Computed values

| formula | space group | case | functional | remark | result |
|---|---|---|---|---|---|
| CuAl2 | I4/mcm | Ti-N pair (Ti on Al's site and interstitial N), θ phase structure, 96-site supercell, 3.74 Å apart, sharing 1 host neighbour, N beside 4 Al | r²SCAN | not checked against measurements | binding energy of the complex (positive if association is favoured) 0.015 eV |
| unsupported 6-cation-layer (100) slab cleaved from ferroelectric o-ZrO2 (Pca21) | - | polar axis c, 1×2 cell, bare, doped with 1 Ta for Zr and 1 N for O per 51 Å² cell, dopants in the middle layers | one-shot HSE06 on r2SCAN+rVV10 orbitals and geometries | not checked against measurements; the doped film is only metastable | Ta incorporation energy (source: monoclinic TaON, sink: monoclinic ZrO2) 0.503 eV per Ta |
| first intermediate in the aqueous cleavage of the Si-Si bond of Si(OH)3-Si(SiH3)3 (a cluster model of silicon) by water | - | 3 further explicit waters, in pure water, associative path; at this point: adduct | B3LYP-D4/C-PCM | - | internuclear distance of the scissile Si–Si bond to the leaving group 2.355 Å |
| MoOCl4 on CO/Mo(110) at a precoverage of 10.7 CO/nm² | - | supercell area of 1.12 nm² | RPBE//rev-vdW-DF2 | a rough estimate, and no saddle; the path's top lies elsewhere | energy barrier for the molecule to penetrate the adlayer, relative to the gas phase 2.53 eV |
| NH2/H-terminated AlN(10-10) (one NH2 on each surface Al, one H on each surface N) | - | band of the torsion of NH2 bonded to Al (mixed with the wag of NH2 bonded to Al; one mode per cell) at the reacting site after the step N-H* + N-Hf(NH2)3* → (N)2Hf(NH2)2* + NH3 (earlier: HfCl4 binds at N-H and loses Cl as HCl, then NH3 replaces the grafted group's Cl with NH2, releasing HCl (three times)), 0.9 nm² surface cell | GGA-PBEsol | the product may have lower forms; less sure, as it couples to atoms that were held | harmonic vibrational frequency 605 cm⁻¹ |
| Sc(OH)F(H2O)-OSc(OH)2(H2O) cluster model of Sc2O3 at the second transition state of scandium–oxygen bond scission by HF2⁻ in aqueous medium | - | 3 further explicit waters, etchant at 1 mol/L, a path on which the metal first binds the new group; at this point: Sc-F forms | B3LYP-D4/C-PCM | - | imaginary-mode frequency ν_i (magnitude) 114 cm⁻¹ |
| OH-terminated α-cristobalite SiO2(101) with 4.9 OH nm⁻² as single silanols | - | reaction O-Zr(C5H5)(NMe2)2* + O → O-Zr(C5H5)(NMe2)(NMeCH2)* + OH (hydrogen abstraction by a radical; following O-H* + ZrCp(NMe2)3 → O-Zr(C5H5)(NMe2)2* + HNMe2; the grafted Zr is bonded to one O of the surface), cell area 1.63 nm² | rev-vdW-DF2//r2SCAN+rVV10 | not checked against measurements | reaction energy from separated reactants to separated products -0.77 eV |
| clean monoclinic HfO2(001) | - | ordered monolayer of the carboxylic acid C12H25NO2 (R-COOH → RCOO* + H*, R = 11-aminoundecyl, H* on a surface anion), 3.79 molecules per square nanometre, with 1 in the computational cell | optB88-vdW on rev-vdW-DF2 geometries | this kind of calculation missed its lab check; such changes were mostly too negative; the surface may rebuild to a lower form; includes a rearrangement of the surface | work function shift ΔΦ on coating (vacuum-level step, excluding band bending) -2.79 eV |
| NiPr2⁻ + BH2 fragmentation channel in DEA to gaseous BH2(NiPr2) | - | - | PBE0-D3(BJ)//ωB97X-D3(BJ) | not checked against measurements | thermochemical reaction threshold ΔE(0 K) 4.80 eV |
| amorphous Si3N4 with 4.3 NH2 and 4.3 NH per nm² | - | band of the bend of NH bonded to two Si (mixed with the antisymmetric Si-N stretch of NH bonded to two Si; the 2nd highest in wavenumber of 3 such; 3 modes per cell), 1.2 nm² cell | r2SCAN+rVV10 | such values missed their lab check in r2SCAN+rVV10; one small patch, and a learned potential made the glass | intensity-weighted average harmonic wavenumber 1106 cm⁻¹; harmonic wavenumber ν̃ of the deuterated analogue (D instead of H) 966 cm⁻¹ |
| vapor-phase conversion of Rh(CH2CHCH2)(CO)2 and In(CH3)3 into Rh(CH3)(CO)2 and In(CH2CHCH2)(CH3)2 by exchange of ligands | - | - | transition-state theory with Eckart tunneling on r2SCAN-D4//ωB97X-D3(BJ) | not checked against measurements; in ωB97M-V at 300 °C it's limited by the products' separation, so only an upper bound | log10 k at 100 °C (high-pressure limit, k in cm³ molecule⁻¹ s⁻¹) -30.2; log10 k at 200 °C (high-pressure limit, k in cm³ molecule⁻¹ s⁻¹) -25.6; log10 k at 300 °C (high-pressure limit, k in cm³ molecule⁻¹ s⁻¹) -22.5; log10 k at 400 °C (high-pressure limit, k in cm³ molecule⁻¹ s⁻¹) -20.4 |
| Si3N4/GaN stack with interfaces on the polar GaN faces | - | N dangling bond (backed by two Si) (charge +1; 3.6 Å into the amorphous Si3N4 from the interface at the Ga face (0001) of GaN; nearest its centre are N at 0.0 Å, N at 1.6 Å and Si at 1.7 Å) in a stack | PBEsol on HSE06 geometries | atoms' shifts narrowly missed their lab check; one small model of the interface | defect-induced initial-state Si 2p binding-energy shift for one atom 3.1 Å from the defect center (lower-valued of 2 site types at that distance) 0.37 eV; initial-state Si 2p BE shift due to the defect for the atom with the higher of 2 distinct values 3.1 Å from its center 0.56 eV; initial-state Si 2p binding energy shift due to the defect, for a single atom 3.4 Å from the defect centre 0.21 eV |
| amorphous Ga-Zn-O with Ga:Zn = 2:1 | - | O atom (neighbours Ga at 1.83 Å (which has 3 O), Ga at 1.98 Å (5 O), Ga at 2.07 Å (5 O); 2.87 Å from the defect) at an O vacancy (charge 0; the missing O was bonded to 2 Ga and 1 Zn; nearest metals Ga at 1.5 Å, Ga at 1.6 Å, Zn at 1.6 Å, Zn at 3.7 Å and Ga at 3.8 Å) | HSE06 on r2SCAN geometries | such values missed their lab check; a learned potential made the glass | ¹⁷O quadrupolar coupling constant C_Q 3.71 MHz; electric field gradient asymmetry parameter 0.56 |
| single H trapped at an O vacancy in amorphous In–Ti–O with an In:Ti cation ratio of 5:1 | - | - | r²SCAN | a learned potential made the glass; not checked against measurements; the RPA puts such levels lower in energy; single trapped electrons weren't searched, and may be lower in hybrids; some of its traps are shallow in r2SCAN, and may ionise in a larger cell; leaves out sites that trap nothing; at some sites another trap is over 1 eV lower | transition energy E(+1/-1), standard deviation over sites 0.27 eV; standard deviation of the (+1/-1) charge transition level over sites, after any downhill hop in each charge state 0.26 eV |
| aqueous [TiO(C2H4NO2)2(OH)]⁻ | - | distorted octahedral, singlet, ligand bound by 2 amine N and 2 carboxyl O; ligand, in any protonation state: glycinate | B3LYP-D4/C-PCM with no outer waters | - | highest harmonic frequency 3812 cm⁻¹ |
| amorphous In-Ga-O with In:Ga = 1:5 | - | O atom (neighbours Ga at 1.75 Å (which has 4 O), Ga at 1.76 Å (4 O); 1.56 Å from the defect) at an O vacancy (charge +2; the missing O was bonded to 2 Ga; nearest metals Ga at 2.7 Å, Ga at 2.7 Å, Ga at 2.9 Å, Ga at 2.9 Å and Ga at 3.4 Å) | r2SCAN with a full core hole | such values missed their lab check; a learned potential made the glass; includes a lasting rearrangement of the glass | shift in the O K-edge absorption threshold with respect to the same atom without the defect -1.52 eV; O K-edge XAS centroid shift vs. the same atom in the defect-free structure -0.26 eV |
| hexafluorobutadiene adsorbed on Si(111), with one Cl on each top Si atom | - | coverage 0.87 per nm², intact | HSE06-D3//r2SCAN+rVV10 | not checked against measurements | energy of adsorption, negative when adsorption is favorable -0.27 eV |
| zinc-blende ZnS | - | Ge dopant on a S site | HSE06 | this charge state isn't settled | r_min(Ge–S), charge state q = +4 2.41 Å; off-center displacement of Ge (charge state +4) 1.86 Å; r_min(Ge–Zn), charge state q = +1 2.59 Å; off-center displacement of Ge (charge state +1) 0.02 Å; r_min(Ge–Zn), charge state q = 0 2.37 Å; off-center displacement of Ge (charge state 0) 0.08 Å |
| F-doped amorphous In-Ga-O (one F_O, In:Ga = 2:1) | - | site-averaged (n = 4), host O bonded to 2 In and 1 Ga before substitution | HSE06 | a learned potential made the glass; not checked against measurements; the sites that gave a value needn't be typical; some of the neutral vacancies are shallow in r2SCAN, and may ionise in a larger cell | Fermi level, counted upwards from the conduction band minimum, at which the ion takes two electrons and parts into a neutral O vacancy and a distant ion (charge +1) 0.94 eV |
| single Ge interstitial in amorphous SiOₓ, x = 1.5 | - | in charge state +1, E_F = (E_VBM + E_CBM)/2, averaged over the most favourable site per cell | r2SCAN+rVV10 on r2SCAN geometries | not checked against measurements; the glass is a bond-switching model; charge or spin leaves the guest in some cells | solution energy relative to bulk Ge 3.07 eV; solution energy (atomic Ge reference) -0.99 eV |
| α-aluminium oxide | - | complex of a Hf dopant on an Al site and a La dopant on an Al site, charge 0, spin 1/2, about C3 symmetry, nucleus: O with 4 Al at 1.85 to 1.99 Å, 3.49 Å from the atom with the most spin, mean of 3 alike | HSE06 | - | ¹⁷O principal hyperfine coupling constant (smallest in magnitude) -1.16 MHz; intermediate-magnitude principal value of the ¹⁷O hyperfine tensor -1.22 MHz; ¹⁷O principal hyperfine coupling constant (largest in magnitude) -2.24 MHz; core correction A_1c to the ¹⁷O Fermi-contact hyperfine coupling 0.09 MHz |
| the gas-phase ligand exchange WH2(O)Cl2 + SiH4 → WH3(O)Cl + SiH3Cl | - | - | ωB97X-D3(BJ) (ωB97X-V for some structures) | - | ΔS‡ (298 K, 1 bar, singlet path, vs. separated reactants) -147.6 J/(mol K); zero-point energy of the singlet transition state relative to the separated reactants 7.2 kJ/mol |
| outward diffusive transport of nitrogen at the stepped (211)-oriented Ir surface | - | N_sub → N_ads between lowest-energy sites, starting depth ≤ 2.15 Å, weakest-bound of 7 adatoms per cell (9.6 nm⁻²), the rest coadsorbed | r2SCAN+rVV10 on rescaled rev-vdW-DF2 geometries | not checked against measurements | overall ΔE‡ (no ZPE correction) 0.51 eV |
| wurtzite gallium(III) nitride | P6_3mc | complex of a Mg dopant on a Ga site and a Mg dopant on a Ga site, charge -1, spin 1/2, about Cs symmetry, nucleus: N with 2 Ga at 1.93 Å and 2 Mg at 2.10 to 2.14 Å, with the most spin | r2SCAN on HSE06 geometries | in a test radical the isotropic part was over 25% off the all-electron value | a_iso(¹⁴N) 31.5 MHz; ¹⁴N dipolar HFCC A_dip (A∥ = A_iso + 2A_dip) 26.1 MHz |
| h-boron nitride | P6_3/mmc | complex of an O dopant on a N site and a Si dopant on a B site, at the measured lattice, charge -1, spin 1/2, about C1 symmetry, nucleus: B with 3 N at 1.43 to 1.47 Å, 2.87 Å from the atom with the most spin | HSE06 | this charge is never the stable one; in a test radical the isotropic part was over 25% off the all-electron value | a_iso(¹¹B) 7.42 MHz; ¹¹B anisotropic hyperfine constant b (A∥ = a + 2b) 0.77 MHz |
| bond-scission step SiCl3OCH(CH2N(CH3)2)(CH3)* -> SiCl2OCH(CH2N(CH3)2)(CH3)* + Cl* on Ni/Si-terminated NiSi(010) in the b < a < c axis setting | - | - | harmonic transition-state theory on r2SCAN+rVV10//rev-vdW-DF2 | the same calculation in rev-vdW-DF2 missed its lab check on barriers; the surface itself rearranges; it probably has a faster way to split; DFT didn't follow the whole path | log10 of the rate constant of the forward reaction in s⁻¹ at 200 °C 4.9; log10 of the rate constant of the forward reaction in s⁻¹ at 300 °C 6.2; log10 of the rate constant of the forward reaction in s⁻¹ at 400 °C 7.1; log10 k_b (s⁻¹ per site, unit coverages) at 300 °C -6.9; log10 of the reaction probability per incident gas molecule at 300 °C 0.0 |
| gas-phase dissociative electron attachment e⁻ + NbF5(NHMe2) → NbF4(NHMe2) + F⁻ | - | - | PBE0-D3(BJ)//ωB97X-D3(BJ) | not checked against measurements | thermochemical reaction threshold ΔE(0 K) 2.08 eV |
| amorphous InGaZnO_x (In/Ga/Zn molar ratio 4/1/1) | - | In atom (bonded to 6 O at 2.08 to 2.35 Å), defect-free, melt-quenched sample 5 | r²SCAN | such values missed their lab check, which had only other elements; a learned potential made the glass | ¹¹⁵In quadrupolar coupling constant C_Q 134 MHz; electric field gradient asymmetry parameter 0.04 |
| β-gallia | C2/m | As dopant on a Ga site, charge +1, spin 1/2, on the Ga site with 4 O at a mean 1.84 Å, about Cs symmetry, nucleus: Ga with 6 O at 1.91 to 2.10 Å, 3.52 Å from the atom with the most spin, mean of 2 alike | DD-PBE0 on HSE06 geometries | this charge is never the stable one; the isotropic part lacks core polarization | ⁶⁹Ga isotropic hyperfine coupling 24.4 MHz; axial hyperfine coupling constant b of ⁶⁹Ga (with A∥ = a + 2b) 2.45 MHz |
| InP (indium(III) phosphide) | F-43m | In vacancy sitting at the P core of the perfect 60° dislocation, Burgers vector 1/2⟨110⟩, line along ⟨110⟩, glide plane (111), core structure: glide set, with a 5/7 ring and a single period, one defect per 16.7 Å of line | HSE06 on r2SCAN geometries | not checked against measurements; a neighbour fills the vacancy at the core or in the bulk | stable q (core site, E_F 63% of the way from VBM to CBM) 1 e; lowest-formation-energy charge state in the bulk crystal, E_F − E_V = 63% of E_g 1 e; charge transition level ε(+3/+1) in the bulk, relative to the VBM 0.39 eV; charge transition level ε(+1/-3) in the bulk, relative to the VBM 1.08 eV |
| an O vacancy with added F near the interface of Al2O3 on Ge(001) | - | 0.4 Å into the amorphous Al2O3 from interface 1, the upper (001) face of Ge against Al2O3 | HSE06 | one site in one model; a metastable level; includes a wider rearrangement of the stack; this method missed its lab check | defect level (+1/0) above E_V of germanium 0.46 eV |
| zinc-blende gallium(III) arsenide | - | Ga-on-As antisite defect, ground-state configuration in each charge state | DD-r2SCAN | - | defect relaxation volume in charge state -2 at E_F = E_VBM 6.1 Å^3; relaxation volume ΔV_rel of the -2 charge state, Fermi energy at the conduction band edge -30.4 Å^3; strain derivative of the defect formation energy, dE_f/dε, for biaxial tension in the (001) plane, q = -2, E_F at the VBM -33 meV/%; strain sensitivity of the charged-state formation energy at the VBM, q = -2, uniaxial tensile stress along [110], signed per unit tensile strain -16 meV/% |